Computed values

Cr2UO6 (P-31m) by r2SCAN + spin-orbit coupling → anisotropy constant K -0.51 MJ/m³, magnetocrystalline anisotropy energy -0.16 meV per magnetic atom
Co4Pt (I4/m) by r2SCAN + spin-orbit coupling → anisotropy constant K -0.48 MJ/m³, magnetocrystalline anisotropy energy -0.045 meV per magnetic atom